Computed values

Compound	Symmetry	Case	Functional	Result
Hf2SnS4Te2	P3m1	-1.6% equibiaxial strain in (0001)	LDA	N(E) within ~0.2 eV of EF 0.293 states/eV per atom
Hf5C4O	R-3m	-	AM05	N(E) within ~0.2 eV of EF 0.270 states/eV per atom
ordered Nb0.75Ta0.25Co	P4/mmm	-	r²SCAN	N(E) within ~0.2 eV of EF 0.361 states/eV per atom; Hill shear modulus 89.70 GPa; VRH-averaged elastic modulus E 234.6 GPa; elastic constant C11 306.1 GPa; elastic constant C12 154.2 GPa; elastic constant C13 151.0 GPa
SrAuCu4	P-6m2	-	r²SCAN	N(E) within ~0.2 eV of EF 0.415 states/eV per atom
1T-TiSe2	-	under uniaxial strain of +0.75% in the [11-20] direction	MGGAC	N(E) within ~0.2 eV of EF 0.130 states/eV per atom
TiPt3SiGe	P-6m2	-	SCAN	N(E) within ~0.2 eV of EF 0.481 states/eV per atom; spin polarization near EF 27.02 %; largest on-site spin moment 0.530 μB
LaNb2Si2C	P4/mmm	-	r2SCAN+rVV10	N(E) within ~0.2 eV of EF 0.521 states/eV per atom
WMoRuNi	Pmm2	+1.6% axial strain along [010] at fixed cross-section	r²SCAN	N(E) within ~0.2 eV of EF 0.947 states/eV per atom; average band velocity magnitude at EF 3.538 10⁵ m/s; energy relative to the unstrained structure 5.064 meV/atom; axial stress under uniaxial loading (tensile positive) 7.422 GPa
V5Cr3	P4/mmm	under uniaxial strain of -1% in the [110] direction	LDA	N(E) within ~0.2 eV of EF 1.147 states/eV per atom
AuCu5P	P4/mmm	-	r²SCAN	N(E) within ~0.2 eV of EF 0.356 states/eV per atom
Ti5Nb4Ir	P4/mmm	on the lattice of Ti5Mo4Ir	r2SCAN-L	N(E) within ~0.2 eV of EF 1.430 states/eV per atom
BaAuAg	C2/m	-	r²SCAN	N(E) within ~0.2 eV of EF 0.381 states/eV per atom